First-principles data

## reconstructed bare β-Si3N4(0001) after substitution of Br for N (2.0 N sites per nm², 3 Br per site), 1.50 nm² surface cell
r2SCAN+rVV10 results
remark: a rebuilt layer, which a real surface needn't reach
number of broken back bonds in the cell: 9

## silver (111) surface, bare before adsorption, with 13.9 × 10¹⁴ N atoms/cm² adsorbed, 0.86 nm² surface cell
r2SCAN+rVV10 results
remark: a rebuilt layer, which a real surface needn't reach; the slab may be too thin
number of broken back bonds in the cell: 3